crystal, symmetry, theory, shortest N nearest-neighbour distance [angstrom], maximum distance from N to its first-shell neighbors [angstrom]
ScInAlN3, Cm, PBEsol, 1.884, 2.176
β-TaNO, P21/c, LDA, 2.040, 2.134